Computed values

monoclinic Li8 Mn3 O15 Si4 [#8]
functional: r2SCAN+U
E$_{f}$: -2.62 eV atom⁻¹

tetragonal Al1 Ni3 Sn1 [#129]
functional: DFT-r2SCAN
E$_{f}$: -0.31 eV atom⁻¹

tetragonal In2 O4 Sn1 [#139]
functional: r2SCAN+rVV10
E$_{f}$: -1.65 eV atom⁻¹

triclinic Bi3 Cu1 [#2]
functional: r2SCAN+rVV10
E$_{f}$: 0.05 eV atom⁻¹

monoclinic Bi2 Co1 O5 [#14]
functional: r2SCAN+U+rVV10
E$_{f}$: -1.25 eV atom⁻¹

trigonal Ca3 O4 Sn3 [#164]
functional: DFT-r2SCAN
E$_{f}$: -2.11 eV atom⁻¹

triclinic Mo1 Si3 [#2]
functional: DFT-r2SCAN
E$_{f}$: -0.22 eV atom⁻¹

triclinic Hf2 O6 Si1 [#2]
functional: DFT-r2SCAN
E$_{f}$: -3.52 eV atom⁻¹

cotunnite-type zirconium(IV) oxide [#62]
functional: DFT-PBEsol
E$_{f}$: -3.45 eV atom⁻¹
experiment: ZrO2 (phase not stated): formation enthalpy = -1100.6 kJ/mol, or -3.8023 eV/atom (298 K)

CoBrF [Pmn21]
functional: r2SCAN+rVV10
E$_{f}$: -1.29 eV atom⁻¹

InZrSbO6 [P21]
functional: r2SCAN+rVV10
E$_{f}$: -2.44 eV atom⁻¹

orthorhombic Ba1 Cs2 Se5 Ti1 [#19]
functional: rev-vdW-DF2
E$_{f}$: -1.36 eV atom⁻¹

orthorhombic Hg$_{2}$O (dimercury oxide) [#63]
functional: r2SCAN+rVV10
E$_{f}$: -0.24 eV atom⁻¹

triclinic Mo1 Na1 O6 Re2 [#2], spin polarisation off
functional: DFT-r2SCAN
E$_{f}$: -1.76 eV atom⁻¹

triclinic S13 Sc8 Zr3 [#2]
functional: r2SCAN+rVV10
E$_{f}$: -2.12 eV atom⁻¹

tetragonal O7 Sb1 V1 Zr1 [#131]
functional: r2SCAN+rVV10
E$_{f}$: -2.28 eV atom⁻¹